compound, space group, case, functional, "κL along the highest-κ direction at 300 K (r2SCAN, BTE) [W/(m·K)]", direction-averaged phonon thermal conductivity of the isotopically pure crystal at 300 K from the Boltzmann transport equation with r2SCAN [W/(m·K)], four-phonon scattering fraction for heat-carrying modes at 300 K from the Boltzmann transport equation with r2SCAN [%], r2SCAN BTE mean free path Λ50 at 50% thermal conductivity accumulation at 300 K [nm], "κL along a at 300 K (BTE, r2SCAN) [W/(m·K)]", "component of the lattice thermal conductivity tensor along b at 300 K (DFT-r2SCAN, BTE) [W/(m·K)]"
cubic lutetium oxide fluoride, No. 216, "temperature: 300, grain: 20", r²SCAN, 11.54, 11.54, 5.0, 18.5, 11.54, 11.54